Calculated properties

Formula, Space group, Theory, Remark, Bulk modulus [GPa]
WRhCu4, F-43m, PET-OMAD-S (machine-learned potential), -, 225
NaAg3ZrSe4, P-43m, DFT (PBEsol), -, 36
GaAl5As6, C222, DFT (PBEsol), -, 72
Mg₄CuZn, I422, DFT (PBEsol), -, 55
Ni2AuSn, Fm-3m, MACE-MPA-0 (machine-learned potential), -, 157
Zr₂VMo, Fm3̄m, MACE-MPA-0 (machine-learned potential), not the ground state, 125
Mg₂Hg₂Se₃Te, R3m, PET-OMAD-S (machine-learned potential), -, 44
ZnHgS₂, P3m1, Stillinger-Weber (force field), -, 85
lithium tetraselenophosphate, P4̄3m, HSE06 hybrid DFT, -, 10
Al₂B₂P₃Sb, R3m, DFT (PBEsol), -, 99
NaCa₂CsCl₆, R3, DFT (PBEsol), -, 25
Na₂Mg₂PBi, P4mm, DFT (PBEsol), -, 32